Computed values

Calculations on InGa2BP4 (Amm2) with HSE yield an atomic volume of 19.3 Å³ per atom.
With HSE06+D3, we obtain for AuCN (P6mm) an effective mass of electrons of 0.27 mₑ.